formula; symmetry; case; method; lattice strain perpendicular to the (0001) planes [%]
WMo3N4; P-6m2; -1.5% biaxial strain in the (0001) plane; GGA-PBE; 0.830